DFT results

| formula | space group | system | theory | result |
|---|---|---|---|---|
| CdCs2F6Rb | C2/m, #12 | - | DFT (PBEsol) | volume 20.9 Å³ per atom |
| GaN5Y4 | Immm, #71 | - | hybrid DFT (HSE06) | theoretical smallest direct gap 1.946 eV |
| Hf2RuTa | P4/mmm, #123 | - | DFT-LDA | formation energy -0.33 eV per atom |
| wurtzite CdS | P63mc | +1% uniaxial strain along [0001] | AM05 | energy relative to the unstrained cell 0.455 meV/atom; uniaxial stress, positive in tension 0.692 GPa |
| CdPt3 | Pm-3m, #221 | +0.8% biaxial strain in the (001) plane | GAM | lowest optical phonon at the zone centre (negative if imaginary) 117.8 cm⁻¹ |
| Zn5Cu4 | I4/mmm | at 8 GPa | r2SCAN+D3(BJ) | density of states within about 0.2 eV of the Fermi level 0.194 states/eV per atom |
| At6Br3LaSc2 | Cm, #8 | - | DFT-LDA | volume 36.9 Å³ per atom |
| C2GaMo2Ti | P63/mmc, #194 | - | DFT (r2SCAN) | formation energy -0.54 eV per atom |